Simulation summary

crystal, case, functional, remark, result
the aqueous cleavage of the Si-O bond of SiF3-OSi(OH)3 (a cluster model of SiO2) by HF with H3O⁺, "3 further explicit waters, etchant at 1 mol/L, its parts already together, associative path", PBE0-D3(BJ)/SMD//B3LYP-D4, this method missed its lab check, "free energy of the pre-reaction complex with respect to the isolated reactants at 25 °C 20.8 kJ/mol; Gibbs energy of activation Δ‡G for TS1 measured from the isolated reactants (formation of the Si-F bond, 25 °C) 37.0 kJ/mol; relative free energy ΔG of the adduct IM1 at 25 °C (separated reactants taken as zero) 19.0 kJ/mol; Gibbs energy of the Si–O bond-forming transition state (TS2) at 25 °C measured from the reactants at infinite separation 47.1 kJ/mol; ΔG of the second intermediate vs. separated reactants (adduct, 25 °C) 35.9 kJ/mol; Gibbs free energy of TS3 (H transfer) relative to the separated reactants at 25 °C 37.6 kJ/mol"
aqueous cleavage of the Si-O bond of Si(CH(CH3)2)(OH)2-OSiH3 (a cluster model of a low-k film or a silane's monolayer) by HF with H3O⁺, "3 additional explicit water molecules, 1 M preassociated etchant, associative pathway", r2SCAN-D4/SMD//B3LYP-D4, this method missed its lab check, "free energy of the pre-reaction complex with respect to the isolated reactants at 25 °C 24.3 kJ/mol; free energy of TS1 with respect to the isolated reactants at 25 °C (Si–F formation with 2 H transfers) 64.6 kJ/mol; relative free energy ΔG of the adduct IM1 at 25 °C (separated reactants taken as zero) 29.2 kJ/mol; relative free energy of the second transition structure (H transfer) at 25 °C, with the sum of the isolated reactants set to zero 51.4 kJ/mol; ΔG of the second intermediate vs. separated reactants (adduct, 25 °C) 52.4 kJ/mol; Gibbs free energy of TS3 (H transfer) relative to the separated reactants at 25 °C 52.7 kJ/mol"
F⁻-mediated splitting of GeH2(SiH3)-SiH3 (SiGe model cluster) at its Ge–Si bond under aqueous conditions, "direct mechanism with no adduct intermediate, 3 additional explicit waters, etchant concentration 1 mol/L", LC-ωPBE-D3(BJ)/SMD//B3LYP-D4, this method missed its lab check, "free energy of the pre-reaction complex with respect to the isolated reactants at 25 °C 37.0 kJ/mol; Gibbs energy of the first transition state relative to the separated reactants (Ge-F forms, Ge-O forms and Ge-Si breaks, 25 °C) 187.6 kJ/mol; intermediate free energy referenced to the free reactants (bond broken, entering group bonded to the centre, 25 °C) 183.0 kJ/mol; relative free energy of the second transition structure (H transfer) at 25 °C, with the sum of the isolated reactants set to zero 180.1 kJ/mol; Gibbs free energy of the product complex relative to the separated reactants at 25 °C 66.1 kJ/mol"
"aqueous reaction of HCl with [Ga(OH)3-NH2]⁻, a cluster representing GaN in base, to break the Ga-N bond", "microsolvated by 3 additional H2O, c(preassociated etchant) = 1 mol/L, entering ligand first adds to the metal center", ωB97M-V/C-PCM//B3LYP-D4, this method missed its lab check; includes the metal's uptake of water; the metal may hold too few waters, "free energy of the pre-reaction complex with respect to the isolated reactants at 25 °C -115.8 kJ/mol; Gibbs energy of activation Δ‡G for TS1 measured from the isolated reactants (formation of the Ga-Cl bond, 25 °C) -110.2 kJ/mol; Gibbs free energy of the intermediate (bond intact, new non-water ligand on the metal) relative to the separated reactants at 25 °C -118.3 kJ/mol; Gibbs energy at 25 °C of the second transition state, where the gallium–nitrogen bond breaks, referenced to infinitely separated reactants -91.2 kJ/mol; Gibbs free energy of the product complex relative to the separated reactants at 25 °C -105.8 kJ/mol"
"breaking of the Si-Si dimer bond of SiH-Si by HF2⁻ in aqueous solution (silicon modeled as a nine-atom Si(100) cage, terminated with H)", "3 extra explicit H2O, [etchant] = 1 M, associative pathway", r2SCAN-D4/SMD//B3LYP-D4, this method missed its lab check, "free energy of the pre-reaction complex with respect to the isolated reactants at 25 °C 28.6 kJ/mol; Gibbs energy of activation Δ‡G for TS1 measured from the isolated reactants (formation of the Si-F bond, 25 °C) 73.0 kJ/mol; relative free energy ΔG of the adduct IM1 at 25 °C (separated reactants taken as zero) 62.5 kJ/mol; G(INT2) − G(separated reactants) at 25 °C (bond broken, new group on the center) 68.6 kJ/mol; Gibbs free energy of TS3 (H transfer) relative to the separated reactants at 25 °C 69.9 kJ/mol; Gibbs free energy of the product complex relative to the separated reactants at 25 °C -46.4 kJ/mol"
Si-Si bond cleavage in Si(SiH3)2(OH)-SiH3 (a cluster model of silicon) by OH⁻ in aqueous solution, "1 further explicit water, etchant at 1 mol/L, associative path", ωB97M-V/C-PCM//B3LYP-D4, "this method missed its lab check; with so few waters the separated reactants lie too high, so the etchant seems too reactive", "free energy of the pre-reaction complex with respect to the isolated reactants at 25 °C -50.9 kJ/mol; G_rel of the Si–O bond-forming, H-transfer transition state TS1 (25 °C, zero at separated reactants) 5.0 kJ/mol; relative free energy ΔG of the adduct IM1 at 25 °C (separated reactants taken as zero) -37.2 kJ/mol; Gibbs free energy of TS2 (Si–Si bond cleavage) relative to the separated reactants at 25 °C -23.4 kJ/mol; G(INT2) − G(separated reactants) at 25 °C (bond broken, new group on the center) -47.2 kJ/mol; Gibbs free energy of TS3 (H transfer) relative to the separated reactants at 25 °C -31.9 kJ/mol"
the aqueous cleavage of the Si-O bond of Si(OSiH3)2(OH)-OSiH3 (a cluster model of SiO2) by H2PO4⁻, "3 further explicit waters, etchant at 1 mol/L, associative path", ωB97M-V/SMD//B3LYP-D4, this method missed its lab check, "free energy of the pre-reaction complex with respect to the isolated reactants at 25 °C 8.5 kJ/mol; Gibbs energy of activation Δ‡G for TS1 measured from the isolated reactants (formation of the Si-O bond, 25 °C) 42.2 kJ/mol; free energy of the adduct intermediate relative to the isolated reactants at 25 °C 33.9 kJ/mol; G(TS2) − G(separated reactants) for Si–O bond breaking with H transfer at 25 °C 58.1 kJ/mol; Gibbs free energy of the product complex relative to the separated reactants at 25 °C 22.3 kJ/mol"
aqueous cleavage of the Ge-H bond of GeH(GeH3)2-H (a cluster model of germanium) by two HF, "adduct-free direct pathway, 1 M etchant as a preformed complex, 3 added explicit waters", PBE0-D3(BJ)/SMD//B3LYP-D4, this method missed its lab check, "free energy of the pre-reaction complex with respect to the isolated reactants at 25 °C 28.7 kJ/mol; ΔG‡ vs. separated reactants (Ge–F formation, Ge–H cleavage, 4 H transfers, 25 °C) 137.7 kJ/mol; Gibbs free energy of the product complex relative to the separated reactants at 25 °C 33.7 kJ/mol"
the aqueous cleavage of the Si-O bond of Si(CH2Cl)(OH)2-OSiH3 (a cluster model of a low-k film or a silane's monolayer) by water, "3 further explicit waters, in pure water, associative path", ωB97M-V/C-PCM//B3LYP-D4, this method missed its lab check, "free energy of the pre-reaction complex with respect to the isolated reactants at 25 °C 10.4 kJ/mol; relative free energy ΔG of the adduct IM1 at 25 °C (separated reactants taken as zero) 97.2 kJ/mol; ΔG of the second intermediate vs. separated reactants (adduct, 25 °C) 78.7 kJ/mol; Gibbs free energy of the product complex relative to the separated reactants at 25 °C 27.3 kJ/mol"
the aqueous cleavage of the Si-Cl bond of SiH(SiH3)2-Cl (a cluster model of silicon after a halogen's etch) by water (helped by HF), "3 further explicit waters, etchant at 1 mol/L, associative path", LC-ωPBE-D3(BJ)/SMD//B3LYP-D4, this method missed its lab check, "free energy of the pre-reaction complex with respect to the isolated reactants at 25 °C 32.3 kJ/mol; free energy of the adduct intermediate relative to the isolated reactants at 25 °C 33.5 kJ/mol; ΔG‡ of TS2 (Si–Cl scission with 3 H transfers, 25 °C) measured from the separated reactants 33.1 kJ/mol; Gibbs free energy of the product complex relative to the separated reactants at 25 °C 22.6 kJ/mol"
aqueous cleavage of the Si-H bond of Si(SiH3)(NH2)(OH)-H (a cluster model of silicon with nitrogen) by F⁻, "3 extra explicit H2O, [etchant] = 1 M, associative pathway", PBE0-D3(BJ)/SMD//B3LYP-D4, this method missed its lab check, "free energy of the pre-reaction complex with respect to the isolated reactants at 25 °C 21.6 kJ/mol; Gibbs energy of activation Δ‡G for TS1 measured from the isolated reactants (formation of the Si-F bond, 25 °C) 70.6 kJ/mol; relative free energy ΔG of the adduct IM1 at 25 °C (separated reactants taken as zero) 37.3 kJ/mol; relative free energy of the second transition structure (H transfer) at 25 °C, with the sum of the isolated reactants set to zero 59.8 kJ/mol; ΔG of the second intermediate vs. separated reactants (adduct, 25 °C) 29.3 kJ/mol; G_rel of the 3rd TS (Si-O bond-forming step, T = 25 °C, zero at separated reactants) 67.5 kJ/mol"
cleavage of the Zr–O bond by HF in water for the Zr(OH)2F-OZr(OH)3 cluster model of ZrO2, "3 additional explicit water molecules, 1 M etchant, pathway in which the metal first binds the incoming group", r2SCAN-D4/SMD//B3LYP-D4, "this method missed its lab check; includes the metal's uptake of water; the metal may hold too few waters; forms with a further bridge, which can be much lower, were left out", "free energy of the pre-reaction complex with respect to the isolated reactants at 25 °C -69.4 kJ/mol; G_rel of the Zr–F bond-forming, H-transfer transition state TS1 (25 °C, zero at separated reactants) -36.4 kJ/mol; Gibbs free energy of the intermediate (bond intact, new non-water ligand on the metal) relative to the separated reactants at 25 °C -87.9 kJ/mol; Gibbs energy at 25 °C of the second transition state, where the zirconium–oxygen bond breaks, referenced to infinitely separated reactants -78.4 kJ/mol; Gibbs free energy of the product complex relative to the separated reactants at 25 °C -92.7 kJ/mol"
acidic Ge–N hydrolysis of Ge(OH)3-NH2 (oxidized Ge nitride surface cluster) with H3O⁺(aq), "3 extra explicit H2O, [etchant] = 1 M, associative pathway", ωB97M-V/C-PCM//B3LYP-D4, this method missed its lab check, "free energy of the pre-reaction complex with respect to the isolated reactants at 25 °C -10.4 kJ/mol; Gibbs energy of activation Δ‡G for TS1 measured from the isolated reactants (formation of the Ge-O bond, 25 °C) -8.4 kJ/mol; relative free energy ΔG of the adduct IM1 at 25 °C (separated reactants taken as zero) -28.6 kJ/mol; ΔG of the second intermediate vs. separated reactants (adduct, 25 °C) -1.5 kJ/mol; Gibbs free energy of TS3 (Ge-N bond cleavage) relative to the separated reactants at 25 °C 19.4 kJ/mol; Gibbs free energy of the product complex relative to the separated reactants at 25 °C -55.2 kJ/mol"
cleavage of the Si–Cl bond in Si(SiH3)3–Cl (a cluster model of halogen-etched silicon) by NH3 in aqueous solution, "3 extra explicit H2O, [etchant] = 1 M, associative pathway", ωB97M-V/SMD//B3LYP-D4, this method missed its lab check, "free energy of the pre-reaction complex with respect to the isolated reactants at 25 °C 23.9 kJ/mol; Gibbs energy of activation Δ‡G for TS1 measured from the isolated reactants (formation of the Si-N bond, 25 °C) 37.1 kJ/mol; free energy of the adduct intermediate relative to the isolated reactants at 25 °C 2.2 kJ/mol"
F⁻-mediated splitting of In(OH)F(H2O)-NHIn(OH)2(H2O) (InN model cluster) at its In–N bond under aqueous conditions, "3 additional explicit water molecules, 1 M etchant, pathway in which the metal first binds the incoming group", ωB97M-V/SMD//B3LYP-D4, "this method missed its lab check; includes the metal's uptake of water; the metal may hold too few waters; forms with a further bridge, which can be much lower, were left out", "free energy of the pre-reaction complex with respect to the isolated reactants at 25 °C -13.2 kJ/mol; Gibbs energy of activation Δ‡G for TS1 measured from the isolated reactants (formation of the In-F bond, 25 °C) 12.9 kJ/mol; Gibbs free energy of the intermediate (bond intact, new non-water ligand on the metal) relative to the separated reactants at 25 °C -26.6 kJ/mol; Gibbs energy at 25 °C of the second transition state, where the indium–nitrogen bond breaks, referenced to infinitely separated reactants 38.4 kJ/mol; Gibbs free energy of the product complex relative to the separated reactants at 25 °C -23.1 kJ/mol"
Si–O bond cleavage in Si(OH)3-OAs(OH)2 (a cluster model of As-doped oxide) by HF2⁻ in aqueous solution, "3 extra explicit H2O, [etchant] = 1 M, associative pathway", ωB97M-V/SMD//B3LYP-D4, this method missed its lab check, "free energy of the pre-reaction complex with respect to the isolated reactants at 25 °C 18.3 kJ/mol; G_rel of the Si–F bond-forming, H-transfer transition state TS1 (25 °C, zero at separated reactants) 52.2 kJ/mol; relative free energy ΔG of the adduct IM1 at 25 °C (separated reactants taken as zero) 30.5 kJ/mol; relative free energy of the second transition structure (H transfer) at 25 °C, with the sum of the isolated reactants set to zero 32.9 kJ/mol; ΔG of the second intermediate vs. separated reactants (adduct, 25 °C) 31.9 kJ/mol; Gibbs free energy of TS3 (Si-O bond cleavage) relative to the separated reactants at 25 °C 32.6 kJ/mol"
the aqueous cleavage of the Ge-Ge bond of GeH3-GeH3 (a cluster model of germanium) by HF2⁻, "3 further explicit waters, etchant at 1 mol/L, direct path with no adduct", ωB97M-V/SMD//B3LYP-D4, this method missed its lab check, "free energy of the pre-reaction complex with respect to the isolated reactants at 25 °C 29.2 kJ/mol; intermediate free energy referenced to the free reactants (bond broken, entering group bonded to the centre, 25 °C) 142.1 kJ/mol; Gibbs free energy of the product complex relative to the separated reactants at 25 °C 22.4 kJ/mol"
Ti–O bond cleavage by HCl in the titanium silicate cluster model Ti(OH)3-OSi(OH)3 in aqueous solution, "microsolvated by 3 additional H2O, c(preassociated etchant) = 1 mol/L, entering ligand first adds to the metal center", PBE0-D3(BJ)/SMD//B3LYP-D4, "this method missed its lab check; includes the metal's uptake of water; the metal may hold too few waters; forms with a further bridge, which can be much lower, were left out", "free energy of the pre-reaction complex with respect to the isolated reactants at 25 °C -15.9 kJ/mol; Gibbs energy of activation Δ‡G for TS1 measured from the isolated reactants (formation of the Ti-Cl bond, 25 °C) -5.4 kJ/mol; Gibbs free energy at 25 °C of intermediate Int1 (after the metal binds a new ligand other than water, before bond cleavage) referenced to the infinitely separated reactants -16.9 kJ/mol; relative free energy of the second transition structure (H transfer) at 25 °C, with the sum of the isolated reactants set to zero 8.4 kJ/mol; G_rel of intermediate 2 after coordination of a new non-water ligand to the metal and before bond cleavage (25 °C, reference: separated reactants) 5.9 kJ/mol; Gibbs free energy of TS3 (Ti-O bond cleavage) relative to the separated reactants at 25 °C 18.1 kJ/mol"
reaction in water in which the HO2⁻ anion oxidizes the Si–H bond of Si(OH)F2-H, "3 more waters included explicitly, 1 mol dm⁻³ etchant, oxidation proceeds stepwise", DLPNO-CCSD(T)/CBS//B3LYP-D4 plus ωB97M-V/SMD solvation, this method missed its lab check, "free energy of the pre-reaction complex with respect to the isolated reactants at 25 °C -28.6 kJ/mol; free energy of the adduct intermediate relative to the isolated reactants at 25 °C -41.2 kJ/mol; free energy of the second transition state (H–O bond forming, Si–H and O–O bonds breaking, hydrogen transfer) with respect to the isolated reactants at 25 °C 16.9 kJ/mol; Gibbs free energy of the product complex relative to the separated reactants at 25 °C -506.1 kJ/mol"
NH2O⁻-mediated Si–O bond scission in the SiO2 model cluster Si(OH)2F-OSiH3 in water, "3 extra explicit H2O, [etchant] = 1 M, associative pathway", DLPNO-CCSD(T)/CBS//B3LYP-D4 plus ωB97M-V/SMD solvation, this method missed its lab check, "free energy of the pre-reaction complex with respect to the isolated reactants at 25 °C -39.8 kJ/mol; Gibbs energy of activation Δ‡G for TS1 measured from the isolated reactants (formation of the Si-O bond, 25 °C) 0.5 kJ/mol; free energy of the adduct intermediate relative to the isolated reactants at 25 °C -31.1 kJ/mol; Gibbs energy at 25 °C of the second transition state, where the silicon–oxygen bond breaks, referenced to infinitely separated reactants 27.5 kJ/mol; Gibbs free energy of the product complex relative to the separated reactants at 25 °C -11.5 kJ/mol"
aqueous-phase Si–O bond rupture by OH⁻ in a strained SiO2 model (SiF2-O unit of the SiF2O(SiH2O) ring), "3 extra explicit H2O, [etchant] = 1 M, associative pathway", DLPNO-CCSD(T)/CBS//B3LYP-D4 plus ωB97M-V/SMD solvation, this method missed its lab check, "free energy of the pre-reaction complex with respect to the isolated reactants at 25 °C 37.8 kJ/mol; free energy of the adduct intermediate relative to the isolated reactants at 25 °C -118.5 kJ/mol; Gibbs energy at 25 °C of the second transition state, where the silicon–oxygen bond breaks, referenced to infinitely separated reactants -111.5 kJ/mol; Gibbs free energy of the product complex relative to the separated reactants at 25 °C -176.3 kJ/mol"
Si–H bond scission by HF(aq) in the Si(GeH3)(SiH3)2–H cluster model of SiGe, "3 extra explicit H2O, [etchant] = 1 M, associative pathway", ωB97M-V/C-PCM//B3LYP-D4, this method missed its lab check, free energy of the pre-reaction complex with respect to the isolated reactants at 25 °C 43.2 kJ/mol; free energy of the adduct intermediate relative to the isolated reactants at 25 °C 94.9 kJ/mol; free energy of the Si–H cleavage/H-transfer transition state TS2 at 25 °C relative to the reactants at infinite separation 103.1 kJ/mol; Gibbs free energy of the product complex relative to the separated reactants at 25 °C -22.8 kJ/mol
reaction in water of the NH2O⁻ anion with the silicon nitride model compound Si(NH2)3-NH2 to break the Si–N bond, "3 extra explicit H2O, [etchant] = 1 M, associative pathway", ωB97M-V/SMD//B3LYP-D4, this method missed its lab check, "free energy of the pre-reaction complex with respect to the isolated reactants at 25 °C 22.0 kJ/mol; Gibbs energy of activation Δ‡G for TS1 measured from the isolated reactants (formation of the Si-O bond, 25 °C) 51.8 kJ/mol; relative free energy ΔG of the adduct IM1 at 25 °C (separated reactants taken as zero) 39.4 kJ/mol; relative free energy of the second transition structure (H transfer) at 25 °C, with the sum of the isolated reactants set to zero 39.5 kJ/mol; ΔG of the second intermediate vs. separated reactants (adduct, 25 °C) 17.4 kJ/mol; Gibbs free energy of TS3 (Si-N bond cleavage) relative to the separated reactants at 25 °C 27.4 kJ/mol"
hydrolysis of the Ge–Si bond in the SiGe cluster model Ge(SiH3)2(OH)-SiH3 by H2O in aqueous solution, "model with 3 extra explicit waters, reacting directly in pure water without forming an adduct", LC-ωPBE-D3(BJ)/SMD//B3LYP-D4, this method missed its lab check, "free energy of the pre-reaction complex with respect to the isolated reactants at 25 °C 10.7 kJ/mol; Gibbs free energy of the transition state (Ge–O formation, Ge–Si cleavage and H transfer) relative to the separated reactants at 25 °C 174.6 kJ/mol; Gibbs free energy of the product complex relative to the separated reactants at 25 °C 7.3 kJ/mol"
HF-promoted aqueous-phase hydrolysis of the Si-O linkage in the Si(OSiH3)2F-OSiH3 cluster representing SiO2, "3 extra explicit H2O, [etchant] = 1 M, associative pathway", LC-ωPBE-D3(BJ)/SMD//B3LYP-D4, this method missed its lab check, "free energy of the pre-reaction complex with respect to the isolated reactants at 25 °C 28.9 kJ/mol; Gibbs energy of activation Δ‡G for TS1 measured from the isolated reactants (formation of the Si-O bond, 25 °C) 60.6 kJ/mol; free energy of the adduct intermediate relative to the isolated reactants at 25 °C 49.9 kJ/mol; ΔG‡ of TS2 (Si–O scission with 3 H transfers, 25 °C) measured from the separated reactants 68.1 kJ/mol; Gibbs free energy of the product complex relative to the separated reactants at 25 °C 37.8 kJ/mol"
the aqueous cleavage of the B-O bond of [B(OH)3-OSiH3]⁻ (a cluster model of borosilicate glass) by HF with H3O⁺, "3 further explicit waters, etchant at 1 mol/L, its parts already together, dissociative path", ωB97M-V/SMD//B3LYP-D4, this method missed its lab check, "free energy of the pre-reaction complex with respect to the isolated reactants at 25 °C -34.7 kJ/mol; Gibbs energy of the first transition state relative to the separated reactants (B-O breaks, 25 °C) -8.1 kJ/mol; ΔG of INT relative to isolated reactants at 25 °C (bond broken, vacated site empty) -48.8 kJ/mol; ΔG(TS2, B–F formation + H transfer) vs. separated reactants at 25 °C -18.6 kJ/mol; Gibbs free energy of the product complex relative to the separated reactants at 25 °C -48.3 kJ/mol"
wet chemical oxidation of the Ga-Sb bond in GaSb (cluster model GaCl2(H2O)-SbH2) by aqueous Br2, "3 more waters included explicitly, 1 mol dm⁻³ etchant, oxidation proceeds stepwise", r2SCAN-D4/SMD//B3LYP-D4, this method missed its lab check; includes the metal's uptake of water; the metal may hold too few waters, "free energy of the pre-reaction complex with respect to the isolated reactants at 25 °C -21.9 kJ/mol; Gibbs energy of the first intermediate relative to the separated reactants (with the bond whole and no new group other than water on the metal after the oxidant has split, 25 °C) -151.2 kJ/mol; Gibbs energy of the second intermediate relative to the separated reactants (with the bond whole and no new group other than water on the metal after the oxidant has split, 25 °C) -189.7 kJ/mol; Gibbs free energy of TS3 (Ga-Sb bond cleavage) relative to the separated reactants at 25 °C -184.3 kJ/mol; Gibbs free energy of the product complex relative to the separated reactants at 25 °C -244.0 kJ/mol"
P–O hydrolysis of PO(OH)2-OPO(OH)2 (PSG cluster model) in pure water, "model with 3 extra explicit waters, reacting directly in pure water without forming an adduct", ωB97M-V/C-PCM//B3LYP-D4, this method missed its lab check, "free energy of the pre-reaction complex with respect to the isolated reactants at 25 °C -32.4 kJ/mol; ΔG(separated reactants → TS, 25 °C) for concerted P–O bond formation and cleavage with 3 H transfers 76.6 kJ/mol; Gibbs free energy of the product complex relative to the separated reactants at 25 °C -62.8 kJ/mol"
aqueous acid attack by H3O⁺ on cluster-modeled SnO2 (Sn(OH)3-OSn(OH)3) with hydrolytic Sn-O bond rupture, "3 extra explicit H2O, [etchant] = 1 M, hydrolysis pathway", ωB97M-V/C-PCM//B3LYP-D4, "this method missed its lab check; includes the metal's uptake of water; the metal may hold too few waters; forms with a further bridge, which can be much lower, were left out", free energy of the pre-reaction complex with respect to the isolated reactants at 25 °C -79.8 kJ/mol; Gibbs free energy of activation for Sn–O bond cleavage at 25 °C relative to the separated reactants -25.3 kJ/mol; Gibbs free energy of the product complex relative to the separated reactants at 25 °C -66.5 kJ/mol
the aqueous cleavage of the B-O bond of B(OH)2-OSi(OH)3 (a cluster model of borosilicate glass) by water (helped by F⁻), "3 further explicit waters, etchant at 1 mol/L, associative path", ωB97M-V/SMD//B3LYP-D4, this method missed its lab check, "free energy of the pre-reaction complex with respect to the isolated reactants at 25 °C 3.9 kJ/mol; Gibbs energy of activation Δ‡G for TS1 measured from the isolated reactants (formation of the B-O bond, 25 °C) 25.0 kJ/mol; relative free energy ΔG of the adduct IM1 at 25 °C (separated reactants taken as zero) 21.7 kJ/mol; relative free energy of the second transition structure (H transfer) at 25 °C, with the sum of the isolated reactants set to zero 31.5 kJ/mol; ΔG of the second intermediate vs. separated reactants (adduct, 25 °C) 20.7 kJ/mol; free energy of the third transition state (B-O bond breaking with hydrogen transfer) with respect to the isolated reactants at 25 °C 41.3 kJ/mol"
oxidative attack of ClO⁻ on the Si–Si bond of the SiH2(SiH3)–SiH3 cluster model of Si in water, "3 more waters included explicitly, 1 mol dm⁻³ etchant, oxidation proceeds stepwise", PBE0-D3(BJ)/SMD//B3LYP-D4, this method missed its lab check, "free energy of the pre-reaction complex with respect to the isolated reactants at 25 °C 43.2 kJ/mol; Gibbs energy of activation Δ‡G for TS1 measured from the isolated reactants (formation of the Si-O bond, 25 °C) 55.3 kJ/mol; free energy of the adduct intermediate relative to the isolated reactants at 25 °C 47.0 kJ/mol; Gibbs energy of the second transition state relative to the separated reactants (Si-O forms, Si-Si breaks and O-Cl breaks, 25 °C) 52.6 kJ/mol; Gibbs free energy of the product complex relative to the separated reactants at 25 °C -414.9 kJ/mol"
the aqueous cleavage of the Si-N bond of Si(NH2)(OH)2-N(SiH3)2 (a cluster model of silicon nitride) by acid hydrolysis with H3O⁺, "3 further explicit waters, etchant at 1 mol/L, associative path", ωB97M-V/SMD//B3LYP-D4, this method missed its lab check, "free energy of the pre-reaction complex with respect to the isolated reactants at 25 °C -5.8 kJ/mol; Gibbs energy of activation Δ‡G for TS1 measured from the isolated reactants (formation of the Si-O bond, 25 °C) 6.1 kJ/mol; relative free energy ΔG of the adduct IM1 at 25 °C (separated reactants taken as zero) -1.7 kJ/mol; ΔG of the second intermediate vs. separated reactants (adduct, 25 °C) 8.5 kJ/mol; Gibbs free energy of TS3 (H transfer) relative to the separated reactants at 25 °C 30.3 kJ/mol; G_rel of the 3rd intermediate (adduct, T = 25 °C, zero at isolated reactants) -10.5 kJ/mol"